r²SCAN predicts that orthorhombic NiPtSi2 in Pmc21 has a volume per atom of 13.5 Å^3/atom. PBEsol+D3(BJ) predicts that monoclinic BiI2 in C2/m has a volume per atom of 36.8 Å^3/atom. r²SCAN gives orthorhombic Rh3NiAl6 in Amm2 (12 GPa) a volume per atom of 12.7 Å^3/atom. r²SCAN predicts that monoclinic Ba6SSe3Te2 in C2/m (-2.4% (100) biaxial strain) has a volume per atom of 36.9 Å^3/atom. HSE gives tetragonal LaYTa2O8 in I-4 a volume per atom of 13.2 Å^3/atom. r²SCAN predicts that CsTcF6 in R-3m (-3% biaxial strain in the (0001) plane) has a volume per atom of 17.4 Å^3/atom. r²SCAN gives rhombohedral SnCd6Se5Te2 in R3m a volume per atom of 31.6 Å^3/atom. MACE-MPA-0 (machine-learned potential) gives InPbBi in Pnma a volume per atom of 31.1 Å^3/atom. GFN1-xTB (tight binding) gives orthorhombic TiSe3 in Cmcm (-1.2% (010) biaxial strain) a volume per atom of 18.4 Å^3/atom. GGA-PBEsol predicts that orthorhombic Nb3Zr2W3 in Immm has a volume per atom of 17.6 Å^3/atom. SevenNet-0 (machine-learned potential) predicts that tetragonal Mg5PrY2 in I4/mmm (4.5 GPa) has a volume per atom of 24.5 Å^3/atom. GGA-PBEsol predicts that orthorhombic Sn6S2SeTe3 in Pmmm has a volume per atom of 28.1 Å^3/atom. OFR2 gives trigonal ordered In0.5Ga0.5As in P3m1 (+2.4% (10-10) biaxial strain) a volume per atom of 26.0 Å^3/atom. SG4 gives rhombohedral BeCd3S2Te2 in R3m a volume per atom of 26.2 Å^3/atom. MACE-MPA-0 (machine-learned potential) gives trigonal ZnMnF6 in P312 a volume per atom of 12.1 Å^3/atom. rev-vdW-DF2 predicts that MgHg2S2Se in C2 has a volume per atom of 23.5 Å^3/atom.